First-principles data

| Compound | Symmetry | Case | Functional | Remark | Result |
|---|---|---|---|---|---|
| K2S2O5 | P21/m | neutral K vacancy (site 2 of 2), 36-atom cell, from the pure elements | r2SCAN meta-GGA | - | defect formation enthalpy ΔH_f 4.5 eV |
| (0 1 0) Ru2PtCuAl2 surface | Cmmm | 12.6 Å thick film | BLYP | - | N(E) within ~0.2 eV of E_F 0.991 states/eV per atom |
| Zr3S3Se2Te | P3m1 | phosphorus dopant on a selenium site (site 2 of 2), 12.5% P doping | TM | - | N(E) within ~0.4 eV of E_F 0.174 states/eV per atom |
| CaPt4Ge2 | P42/mnm | (001) surface, 3.9 Å film | r2SCAN meta-GGA | - | mean nearest-neighbor separation 2.453 Å; slab thickness d between the centres of the outermost atoms 2.712 Å; shortest nearest-neighbor distance 2.375 Å |
| (10-10) La3Pt2In3 surface | P-62m | 20.2 Å thick film | HSE06 hybrid DFT | - | WF 2.8 eV |
| Zn2CrAl3O8 | R-3m | lead dopant on a chromium site, 1-in-4 replacement | DFT (PBEsol) | doubtful: two programs disagree under PBEsol | total spin moment per cell 8.021 μ_B |
| Hg2InSe | C2/m | (110) surface, 3.9 Å film | HISS | - | computed minimum direct band gap 1.284 eV |
| Mg2Rh2Si | P4/mbm | - | vdW-DF-cx | - | computed band-gap energy 0.0 eV |